Relaxed structures from a DFT study of Co on Al's site at the threading edge (a-type) dislocation in AlN (P63mc)

They can include metastable forms and reference structures, such as a clean host or a free molecule. Learned potentials proposed many of the starting structures, and made any amorphous part.

The defect in the dipole's cell (Al339CoN340, net moment 4 μB), relaxed in r2SCAN:
680
Lattice="26.4386 0 -0.0002 1.6211 26.9622 -0.0001 0 0 9.9566" pbc="T T T"
Al 18.098 19.391 0
Co 20.964 19.192 0.06
Al 19.949 22.032 0.077
N 8.996 9.065 1.821
N 22.228 16.194 1.837
N 23.593 18.966 1.83
N 22.158 0.149 1.899
N 18.889 0.205 1.901
N 25.458 0.242 1.898
N 2.348 0.414 1.896
N 15.562 0.396 1.898
N 5.67 0.59 1.897
N 12.248 0.584 1.899
N 8.961 0.672 1.899
N 20.55 2.826 1.895
N 23.782 2.824 1.895
N 0.615 2.922 1.896
N 17.301 2.917 1.898
N 3.932 3.092 1.897
N 13.995 3.1 1.899
N 7.292 3.304 1.9
N 10.643 3.313 1.901
N 18.996 5.528 1.893
N 22.175 5.479 1.891
N 25.361 5.511 1.892
N 2.147 5.632 1.896
N 15.788 5.657 1.899
N 5.44 5.849 1.904
N 12.502 5.882 1.907
N 8.985 6.253 1.932
N 20.659 8.192 1.883
N 23.723 8.175 1.883
N 17.619 8.303 1.885
N 26.779 8.259 1.882
N 3.343 8.446 1.88
N 14.638 8.495 1.881
N 6.225 8.734 1.857
N 11.771 8.775 1.856
N 22.203 10.876 1.874
N 25.191 10.919 1.874
N 19.224 10.971 1.877
N 1.7 11.101 1.876
N 16.293 11.177 1.881
N 4.604 11.356 1.872
N 13.39 11.405 1.872
N 7.497 11.616 1.857
N 10.492 11.633 1.858
N 20.738 13.616 1.868
N 23.692 13.567 1.862
N 26.611 13.753 1.871
N 17.841 13.866 1.88
N 3.076 14.008 1.875
N 14.923 14.072 1.878
N 6.001 14.229 1.87
N 8.995 14.313 1.869
N 11.992 14.257 1.872
N 25.106 16.376 1.858
N 19.386 16.548 1.882
N 1.548 16.665 1.875
N 16.459 16.749 1.88
N 4.487 16.87 1.875
N 13.506 16.911 1.879
N 7.483 16.981 1.875
N 10.504 16.993 1.876
N 21.038 19.225 1.918
N 26.371 19.31 1.867
N 18.089 19.405 1.879
N 2.882 19.503 1.876
N 5.913 19.626 1.88
N 15.096 19.559 1.883
N 8.982 19.679 1.881
N 12.053 19.655 1.883
N 24.057 21.781 1.901
N 20.028 21.978 1.875
N 27.382 22.036 1.891
N 16.876 22.145 1.894
N 4.175 22.206 1.889
N 7.37 22.309 1.888
N 10.543 22.335 1.889
N 13.707 22.279 1.891
N 22.124 24.417 1.908
N 25.488 24.511 1.902
N 2.397 24.709 1.895
N 18.735 24.67 1.9
N 15.437 24.846 1.897
N 5.693 24.875 1.893
N 8.949 24.97 1.894
N 12.185 24.961 1.895
Al 22.692 20.499 2.447
Al 18.912 2.016 2.475
Al 22.162 1.961 2.474
Al 25.434 2.043 2.475
Al 2.305 2.205 2.475
Al 15.613 2.192 2.476
Al 5.641 2.392 2.476
Al 12.287 2.39 2.476
Al 8.968 2.486 2.476
Al 20.575 4.625 2.477
Al 23.773 4.623 2.476
Al 0.558 4.715 2.478
Al 17.366 4.717 2.478
Al 3.831 4.879 2.48
Al 14.104 4.892 2.48
Al 7.185 5.091 2.502
Al 10.745 5.108 2.498
Al 19.104 7.325 2.481
Al 22.187 7.274 2.479
Al 25.278 7.306 2.48
Al 1.911 7.423 2.482
Al 16.054 7.452 2.483
Al 4.913 7.615 2.485
Al 13.072 7.647 2.485
Al 7.75 7.923 2.489
Al 10.261 7.95 2.494
Al 20.688 9.982 2.479
Al 23.709 9.963 2.478
Al 17.698 10.1 2.481
Al 26.717 10.052 2.479
Al 3.236 10.242 2.478
Al 14.761 10.297 2.478
Al 6.138 10.512 2.474
Al 11.864 10.549 2.475
Al 8.999 10.764 2.472
Al 22.204 12.652 2.476
Al 25.198 12.697 2.475
Al 19.227 12.755 2.479
Al 1.697 12.894 2.475
Al 16.316 12.979 2.478
Al 4.604 13.145 2.475
Al 13.402 13.192 2.476
Al 7.517 13.367 2.477
Al 10.481 13.382 2.478
Al 23.712 15.322 2.47
Al 20.724 15.379 2.478
Al 26.624 15.536 2.472
Al 17.855 15.667 2.478
Al 3.078 15.802 2.475
Al 14.934 15.865 2.478
Al 6.012 16.003 2.477
Al 11.984 16.03 2.478
Al 8.996 16.082 2.478
Al 22.25 17.901 2.462
Al 25.073 18.143 2.457
Al 19.479 18.352 2.482
Al 1.469 18.46 2.473
Al 16.544 18.543 2.478
Al 4.431 18.655 2.475
Al 13.548 18.695 2.477
Al 7.46 18.761 2.475
Al 10.511 18.774 2.476
Al 25.844 21.044 2.457
Al 18.438 21.183 2.454
Al 2.617 21.274 2.466
Al 15.253 21.344 2.471
Al 5.801 21.408 2.471
Al 12.109 21.441 2.474
Al 8.962 21.463 2.473
Al 23.841 23.59 2.466
Al 20.363 23.692 2.456
Al 27.218 23.816 2.468
Al 17.04 23.933 2.467
Al 4.085 23.989 2.47
Al 7.341 24.098 2.472
Al 10.562 24.126 2.473
Al 13.782 24.069 2.473
Al 22.136 26.257 2.47
Al 25.447 26.321 2.471
Al 2.341 26.499 2.473
Al 18.805 26.457 2.471
Al 15.488 26.643 2.473
Al 5.663 26.668 2.473
Al 8.949 26.769 2.473
Al 12.207 26.762 2.473
N 7.717 7.837 4.343
N 10.291 7.854 4.344
N 9.001 10.733 4.33
N 23.721 15.298 4.344
N 22.228 17.857 4.314
N 25.073 18.117 4.327
N 18.91 2.038 4.387
N 22.163 1.981 4.386
N 25.437 2.068 4.384
N 2.307 2.235 4.385
N 15.61 2.22 4.387
N 5.647 2.42 4.39
N 12.283 2.416 4.391
N 8.968 2.509 4.391
N 20.576 4.637 4.381
N 23.773 4.637 4.38
N 0.556 4.733 4.381
N 17.369 4.731 4.383
N 3.828 4.901 4.386
N 14.109 4.911 4.388
N 7.206 5.127 4.393
N 10.734 5.137 4.395
N 19.109 7.322 4.373
N 22.187 7.275 4.372
N 25.274 7.307 4.371
N 1.898 7.416 4.369
N 16.07 7.441 4.371
N 4.884 7.591 4.363
N 13.106 7.62 4.364
N 20.685 9.972 4.367
N 23.711 9.956 4.366
N 26.724 10.038 4.366
N 17.692 10.083 4.369
N 3.243 10.223 4.365
N 14.758 10.276 4.368
N 6.143 10.483 4.355
N 11.861 10.519 4.355
N 22.202 12.639 4.36
N 19.211 12.735 4.364
N 25.21 12.679 4.359
N 1.714 12.872 4.363
N 16.304 12.958 4.369
N 4.62 13.122 4.362
N 13.39 13.171 4.364
N 7.527 13.347 4.353
N 10.475 13.362 4.353
N 20.706 15.352 4.352
N 26.639 15.514 4.356
N 17.848 15.649 4.368
N 3.092 15.781 4.364
N 14.926 15.847 4.369
N 6.022 15.988 4.362
N 11.978 16.016 4.364
N 8.998 16.071 4.362
N 19.491 18.342 4.367
N 1.466 18.441 4.363
N 16.55 18.53 4.373
N 4.431 18.646 4.369
N 13.548 18.687 4.373
N 7.46 18.757 4.37
N 10.511 18.77 4.371
N 22.627 20.548 4.371
N 25.814 21.049 4.387
N 18.416 21.179 4.374
N 2.605 21.281 4.382
N 15.257 21.346 4.382
N 5.797 21.417 4.379
N 12.111 21.446 4.379
N 8.962 21.471 4.378
N 23.833 23.611 4.394
N 20.365 23.753 4.38
N 27.213 23.84 4.385
N 4.084 24.012 4.383
N 17.04 23.955 4.389
N 7.342 24.117 4.382
N 10.564 24.141 4.383
N 13.783 24.085 4.385
N 22.134 26.28 4.393
N 25.447 26.347 4.388
N 2.343 26.529 4.385
N 18.803 26.493 4.386
N 5.666 26.696 4.386
N 15.486 26.669 4.388
N 8.952 26.792 4.386
N 12.207 26.783 4.387
Al 5.429 5.858 4.941
Al 12.517 5.889 4.939
Al 8.989 6.31 4.862
Al 8.998 9.006 4.942
Al 23.566 18.933 4.942
Al 18.887 0.233 4.963
Al 22.16 0.174 4.961
Al 25.461 0.271 4.961
Al 2.349 0.444 4.963
Al 15.558 0.426 4.965
Al 5.672 0.615 4.962
Al 12.245 0.608 4.962
Al 8.961 0.691 4.961
Al 20.55 2.844 4.963
Al 23.784 2.845 4.962
Al 0.616 2.947 4.961
Al 17.301 2.94 4.962
Al 3.931 3.119 4.96
Al 13.996 3.125 4.96
Al 7.293 3.332 4.954
Al 10.642 3.337 4.954
Al 19.001 5.537 4.962
Al 22.176 5.489 4.962
Al 25.358 5.524 4.961
Al 2.138 5.645 4.957
Al 15.799 5.666 4.957
Al 20.66 8.189 4.966
Al 23.723 8.174 4.965
Al 17.623 8.294 4.966
Al 26.777 8.255 4.965
Al 3.338 8.432 4.965
Al 14.645 8.478 4.965
Al 6.229 8.701 4.956
Al 11.767 8.737 4.957
Al 22.202 10.867 4.968
Al 25.198 10.907 4.967
Al 19.217 10.956 4.968
Al 1.711 11.084 4.965
Al 16.284 11.157 4.966
Al 4.618 11.333 4.963
Al 13.379 11.38 4.965
Al 7.51 11.587 4.961
Al 10.482 11.603 4.962
Al 20.728 13.596 4.969
Al 23.7 13.551 4.967
Al 26.627 13.734 4.964
Al 17.828 13.844 4.966
Al 3.093 13.986 4.963
Al 14.909 14.049 4.967
Al 6.016 14.209 4.964
Al 11.98 14.236 4.966
Al 8.997 14.297 4.964
Al 22.229 16.169 4.964
Al 25.112 16.357 4.961
Al 19.384 16.52 4.964
Al 1.557 16.644 4.963
Al 16.453 16.729 4.971
Al 4.495 16.854 4.967
Al 13.499 16.894 4.969
Al 7.486 16.97 4.966
Al 10.501 16.982 4.967
Al 21.078 19.125 4.983
Al 26.343 19.282 4.968
Al 18.103 19.391 4.98
Al 2.869 19.491 4.969
Al 15.101 19.548 4.973
Al 5.908 19.623 4.968
Al 8.981 19.677 4.968
Al 12.053 19.651 4.969
Al 24.031 21.784 4.956
Al 27.367 22.047 4.963
Al 4.168 22.219 4.965
Al 16.868 22.162 4.974
Al 7.368 22.32 4.965
Al 10.543 22.343 4.966
Al 13.709 22.287 4.968
Al 22.127 24.45 4.966
Al 25.487 24.537 4.962
Al 2.395 24.736 4.963
Al 18.724 24.713 4.973
Al 5.694 24.898 4.964
Al 15.434 24.869 4.967
Al 8.95 24.988 4.964
Al 12.184 24.978 4.964
Al 19.898 22.098 5.063
N 6.225 8.734 6.835
N 11.771 8.775 6.834
N 8.996 9.065 6.799
N 4.604 11.356 6.85
N 7.497 11.616 6.836
N 10.492 11.633 6.836
N 20.739 13.618 6.846
N 23.692 13.57 6.842
N 26.612 13.753 6.849
N 6.001 14.229 6.849
N 8.995 14.313 6.847
N 11.992 14.256 6.85
N 22.231 16.198 6.818
N 25.109 16.376 6.837
N 23.606 18.963 6.796
N 21.041 19.224 6.845
N 26.372 19.306 6.85
N 20.014 21.99 6.846
N 22.158 0.149 6.878
N 18.889 0.206 6.879
N 25.457 0.242 6.876
N 2.347 0.413 6.874
N 15.562 0.397 6.877
N 5.67 0.59 6.876
N 12.247 0.585 6.878
N 8.961 0.672 6.878
N 20.55 2.826 6.873
N 23.782 2.824 6.873
N 0.615 2.922 6.874
N 17.301 2.917 6.876
N 3.932 3.092 6.875
N 13.995 3.101 6.877
N 7.292 3.304 6.878
N 10.642 3.313 6.88
N 18.996 5.528 6.871
N 22.175 5.479 6.869
N 25.361 5.511 6.87
N 2.147 5.632 6.875
N 15.788 5.657 6.877
N 5.44 5.849 6.883
N 12.502 5.882 6.885
N 8.985 6.253 6.91
N 20.659 8.192 6.862
N 23.723 8.175 6.861
N 17.62 8.303 6.863
N 26.779 8.26 6.861
N 3.343 8.445 6.858
N 14.638 8.496 6.859
N 22.203 10.877 6.853
N 25.191 10.92 6.852
N 19.225 10.972 6.856
N 1.7 11.101 6.855
N 16.294 11.178 6.858
N 13.39 11.405 6.851
N 17.841 13.868 6.858
N 3.076 14.008 6.853
N 14.923 14.072 6.856
N 19.388 16.552 6.853
N 1.549 16.665 6.853
N 16.458 16.749 6.859
N 4.487 16.87 6.853
N 13.506 16.91 6.857
N 7.483 16.981 6.854
N 10.504 16.993 6.855
N 18.085 19.41 6.857
N 2.883 19.502 6.855
N 5.913 19.626 6.858
N 15.096 19.558 6.862
N 8.982 19.679 6.86
N 12.053 19.655 6.861
N 24.048 21.778 6.868
N 27.379 22.035 6.867
N 16.873 22.146 6.871
N 4.174 22.205 6.867
N 7.369 22.309 6.867
N 10.543 22.335 6.867
N 13.707 22.278 6.869
N 22.122 24.418 6.887
N 25.486 24.509 6.879
N 2.396 24.709 6.873
N 18.734 24.674 6.881
N 15.436 24.847 6.875
N 5.693 24.875 6.872
N 8.949 24.97 6.872
N 12.184 24.961 6.874
Al 22.231 17.923 7.423
Al 25.068 18.142 7.449
Al 19.505 18.374 7.435
Al 22.673 20.484 7.425
Al 25.838 21.043 7.433
Al 18.436 21.182 7.434
Al 2.616 21.274 7.444
Al 5.801 21.408 7.449
Al 23.841 23.585 7.444
Al 20.364 23.692 7.444
Al 27.218 23.815 7.446
Al 17.039 23.934 7.447
Al 4.085 23.989 7.449
Al 22.135 26.257 7.449
Al 25.446 26.32 7.449
Al 18.912 2.016 7.453
Al 22.162 1.961 7.452
Al 25.434 2.042 7.453
Al 2.305 2.205 7.454
Al 15.613 2.193 7.454
Al 5.641 2.392 7.454
Al 12.287 2.391 7.454
Al 8.968 2.486 7.454
Al 20.575 4.625 7.455
Al 23.773 4.623 7.455
Al 0.558 4.715 7.456
Al 17.366 4.717 7.456
Al 3.831 4.879 7.459
Al 14.104 4.892 7.459
Al 7.185 5.091 7.48
Al 10.745 5.108 7.476
Al 19.104 7.325 7.459
Al 22.187 7.274 7.457
Al 25.278 7.306 7.458
Al 1.91 7.423 7.461
Al 16.054 7.452 7.461
Al 4.913 7.615 7.463
Al 13.073 7.647 7.463
Al 7.75 7.923 7.467
Al 10.261 7.95 7.472
Al 20.688 9.982 7.457
Al 23.709 9.964 7.456
Al 17.698 10.1 7.459
Al 26.717 10.052 7.457
Al 3.236 10.242 7.456
Al 14.762 10.297 7.457
Al 6.138 10.511 7.452
Al 11.864 10.549 7.453
Al 8.999 10.764 7.451
Al 22.204 12.654 7.453
Al 25.198 12.698 7.454
Al 19.227 12.758 7.457
Al 1.697 12.894 7.454
Al 16.317 12.98 7.455
Al 4.604 13.145 7.453
Al 13.402 13.192 7.455
Al 7.517 13.367 7.455
Al 10.481 13.382 7.456
Al 23.711 15.327 7.451
Al 20.724 15.385 7.453
Al 26.625 15.536 7.451
Al 17.859 15.672 7.455
Al 3.078 15.801 7.453
Al 14.934 15.865 7.456
Al 6.012 16.003 7.455
Al 11.985 16.03 7.457
Al 8.996 16.082 7.456
Al 1.469 18.459 7.453
Al 16.548 18.543 7.457
Al 4.431 18.655 7.454
Al 13.548 18.695 7.455
Al 7.46 18.761 7.454
Al 10.511 18.774 7.455
Al 15.253 21.343 7.45
Al 12.108 21.441 7.452
Al 8.962 21.463 7.451
Al 7.341 24.098 7.45
Al 10.562 24.126 7.452
Al 13.782 24.069 7.451
Al 2.341 26.498 7.451
Al 18.805 26.459 7.453
Al 15.488 26.643 7.452
Al 5.662 26.668 7.451
Al 8.949 26.769 7.451
Al 12.207 26.762 7.452
N 25.274 7.307 9.35
N 1.898 7.417 9.348
N 16.069 7.44 9.349
N 4.884 7.592 9.341
N 13.106 7.619 9.343
N 7.717 7.838 9.321
N 10.29 7.853 9.322
N 20.685 9.971 9.345
N 23.711 9.956 9.344
N 26.723 10.039 9.344
N 17.691 10.081 9.347
N 3.242 10.224 9.344
N 14.757 10.274 9.346
N 6.143 10.484 9.333
N 11.861 10.518 9.333
N 9.001 10.733 9.308
N 22.201 12.637 9.338
N 19.21 12.731 9.342
N 25.208 12.682 9.337
N 1.711 12.875 9.342
N 16.301 12.954 9.347
N 4.619 13.123 9.341
N 13.389 13.17 9.343
N 7.527 13.347 9.331
N 10.475 13.362 9.331
N 20.7 15.344 9.33
N 23.71 15.305 9.324
N 26.63 15.52 9.336
N 17.84 15.637 9.347
N 3.088 15.782 9.343
N 14.923 15.846 9.348
N 6.02 15.989 9.341
N 11.977 16.016 9.343
N 8.997 16.071 9.34
N 22.196 17.866 9.281
N 25.034 18.131 9.32
N 19.445 18.29 9.323
N 1.453 18.442 9.343
N 4.427 18.646 9.347
N 7.459 18.757 9.348
N 10.51 18.77 9.349
N 22.707 20.594 9.328
N 18.909 2.035 9.365
N 22.163 1.98 9.364
N 25.437 2.069 9.362
N 2.307 2.236 9.363
N 15.612 2.216 9.366
N 5.647 2.42 9.368
N 12.283 2.415 9.37
N 8.968 2.509 9.369
N 20.576 4.637 9.359
N 23.773 4.637 9.358
N 0.556 4.734 9.359
N 17.369 4.73 9.361
N 3.828 4.902 9.364
N 14.109 4.91 9.366
N 7.206 5.127 9.372
N 10.734 5.136 9.373
N 19.109 7.321 9.351
N 22.187 7.274 9.351
N 16.545 18.528 9.353
N 13.547 18.687 9.351
N 25.834 21.061 9.364
N 18.414 21.174 9.354
N 2.61 21.282 9.359
N 15.258 21.346 9.361
N 5.798 21.416 9.357
N 12.111 21.446 9.358
N 8.962 21.471 9.356
N 23.846 23.62 9.373
N 20.374 23.724 9.366
N 27.218 23.843 9.364
N 4.085 24.013 9.361
N 17.04 23.952 9.367
N 7.342 24.117 9.361
N 10.564 24.141 9.361
N 13.783 24.085 9.363
N 22.133 26.277 9.371
N 25.45 26.351 9.366
N 2.344 26.531 9.363
N 18.806 26.482 9.367
N 5.667 26.697 9.364
N 15.486 26.667 9.367
N 8.952 26.792 9.364
N 12.207 26.783 9.365
Al 8.989 6.31 9.84
Al 18.887 0.23 9.941
Al 22.16 0.173 9.939
Al 25.462 0.273 9.94
Al 2.35 0.445 9.941
Al 15.561 0.421 9.943
Al 5.672 0.615 9.94
Al 12.246 0.607 9.94
Al 8.961 0.691 9.939
Al 20.55 2.843 9.941
Al 23.784 2.845 9.94
Al 0.616 2.948 9.939
Al 17.301 2.938 9.94
Al 3.932 3.12 9.938
Al 13.996 3.123 9.938
Al 7.293 3.332 9.932
Al 10.643 3.337 9.932
Al 19 5.537 9.94
Al 22.176 5.489 9.941
Al 25.358 5.524 9.939
Al 2.138 5.645 9.935
Al 15.799 5.665 9.935
Al 5.429 5.858 9.919
Al 12.518 5.888 9.918
Al 20.66 8.188 9.944
Al 23.723 8.174 9.943
Al 17.622 8.293 9.944
Al 26.777 8.256 9.943
Al 3.338 8.433 9.943
Al 14.645 8.477 9.944
Al 6.228 8.701 9.934
Al 11.767 8.737 9.935
Al 8.998 9.006 9.921
Al 22.202 10.866 9.946
Al 25.197 10.909 9.945
Al 19.216 10.954 9.946
Al 1.71 11.085 9.943
Al 16.283 11.154 9.944
Al 4.618 11.334 9.941
Al 13.379 11.38 9.943
Al 7.51 11.587 9.939
Al 10.482 11.603 9.94
Al 20.727 13.591 9.947
Al 23.696 13.555 9.944
Al 26.624 13.738 9.942
Al 17.825 13.837 9.944
Al 3.092 13.987 9.942
Al 14.908 14.049 9.945
Al 6.015 14.209 9.943
Al 11.979 14.236 9.944
Al 8.996 14.297 9.942
Al 22.214 16.177 9.938
Al 25.1 16.368 9.938
Al 19.376 16.498 9.944
Al 1.552 16.645 9.942
Al 16.451 16.726 9.947
Al 4.493 16.854 9.945
Al 13.498 16.894 9.948
Al 7.485 16.97 9.945
Al 10.5 16.982 9.945
Al 23.501 18.966 9.919
Al 26.326 19.287 9.942
Al 2.862 19.491 9.946
Al 5.906 19.623 9.946
Al 8.979 19.677 9.946
Al 12.052 19.651 9.947
Al 24.063 21.794 9.93
Al 27.375 22.05 9.94
Al 4.17 22.219 9.943
Al 7.368 22.32 9.944
Al 10.543 22.343 9.944
Al 13.709 22.287 9.946
Al 22.133 24.444 9.942
Al 25.492 24.542 9.94
Al 2.397 24.738 9.942
Al 5.694 24.898 9.942
Al 15.436 24.867 9.944
Al 8.95 24.988 9.942
Al 12.184 24.978 9.943
Al 15.098 19.549 9.951
Al 16.873 22.16 9.952
Al 18.732 24.693 9.95
